Computed values

| crystal | space group | theory | remark | E_form [eV/atom] |
|---|---|---|---|---|
| PdK2S2 | #55 | rSCAN | doubtful: it includes the strain energy of another functional's geometry | -1.05 |
| AlGa4N2Sb3 | #160 | r2SCAN meta-GGA | - | 0.06 |
| MoTe2F | #166 | MS-B86bl | doubtful: it includes the strain energy of another functional's geometry | -0.35 |
| Hg3S2Se | #160 | DFT (PBEsol) | - | -0.19 |
| AuLaCa2Se4 | #65 | HSE06 hybrid DFT | - | -1.69 |
| IrZr6Se2 | #189 | optPBE-vdW | - | -0.82 |
| GaCoSc2 | #123 | HSE06 hybrid DFT | doubtful: it includes the strain energy of another functional's geometry | -0.63 |
| PtOsBaO6 | #163 | DFT (PBEsol) | - | -1.37 |